Computed values

| compound | space group | system | method | theoretical band gap [eV] | measured |
|---|---|---|---|---|---|
| Mg$_{2}$SSe$_{5}$Zn$_{4}$ | P3m1, No. 156 | +1.6% biaxial strain in the (0001) plane, other dimensions held | HSE06@PBE | 2.36 | - |
| Cs2PdBr4 | P4/mmm | - | DFT (r2SCAN) | 1.67 | - |
| wurtzite cadmium selenide | P6$_{3}$mc, No. 186 | - | HSE06@PBE | 1.33 | band gap = 1.7 eV (bulk) |
| strontium nitride chloride | R$\bar{3}$m, No. 166 | -4.5% biaxial strain in the (0001) plane, other dimensions held | LAK | 2.08 | - |
| Zn2SSe | P-4m2 | +2.4% uniaxial strain along [001], other dimensions held | PBE0@PBE | 3.11 | - |
| ordered Mg$_{0.5}$Zn$_{0.5}$Se | P3m1, No. 156 | +1% uniaxial strain along [1-100] | HSE06+SOC | 2.46 | - |
| Pt2Ge3 | P-3m1 | on the lattice of Ni2Ge3 | WC | 0.00 | - |
| In10SbP3As6 | P1 | +1.5% shear strain between [001] and [100] | DFT-PBEsol | 0.00 | - |